Calculated properties

| crystal | symmetry | theory | result |
|---|---|---|---|
| ordered SrSnAs₀.₅P₀.₅ | P4mm | r2SCAN+rVV10 | plasma energy 4.08 eV; rms band velocity at the Fermi level 8.07 ×10⁵ m/s; ρ0 × λ 26.8 ×10⁻¹⁶ Ω m²; lowest plasma frequency ωp 1.89 eV; maximum plasma frequency 4.82 eV; resistivity–mean free path product along the best axis 20.3 ×10⁻¹⁶ Ω m² |
| Mg₂Rh₂Ge | Immm | r²SCAN | ε2^inter(0.5 eV) 32; ε2^inter(0.75 eV) 10; ε2^inter(1 eV) 11; ε2^inter(1.25 eV) 11; ε2^inter(1.5 eV) 10; ε2^inter(2 eV) 9.8 |
| Mg₂Zr₃Pd₃ | P6₃/mcm | r²SCAN | lightness in the CIE L*a*b* color space 80; CIE a* 2; b* 3; CIELAB chroma 4 |
| Y₄CuS₂ | Cmcm | r²SCAN | worst-axis resistivity scaling figure of merit ρ0 × λ 52.1 ×10⁻¹⁶ Ω m² |
| ordered TlI₀.₄Cl₀.₆ | C2/m | r2SCAN+rVV10 shifted to the HSE06 gap | calculated energy difference ΔE (absorption onset minus band gap) 0.12 eV; direct absorption edge (α = 10 μm⁻¹) 3.65 eV; coefficient of direct absorption for 589 nm light 0.00 per μm; maximum theoretical PV efficiency for a 0.5-micrometer-thick absorber (direct absorption only) 6.3 % |
| Ca₂SiN₂ | Cmce | r²SCAN | first-neighbor distance r(Si–N) 1.72 Å; first-neighbor distance r(Ca–N) 2.39 Å |
| TiFeRhPt | I4̄m2 | r²SCAN | mean net atomic charge of Ti from Bader analysis 1.55 e; mean net atomic charge of Fe from Bader analysis 0.47 e; mean net atomic charge of Rh from Bader analysis -0.75 e; mean net atomic charge of Pt from Bader analysis -1.27 e |
| Ca3LaCr2Ti2O12 | P1 | r2SCAN+U | mean net atomic charge of Ca from Bader analysis 1.61 e; mean net atomic charge of La from Bader analysis 2.14 e; mean net atomic charge of Cr from Bader analysis 1.99 e; mean net atomic charge of Ti from Bader analysis 2.36 e; mean net atomic charge of O from Bader analysis -1.30 e |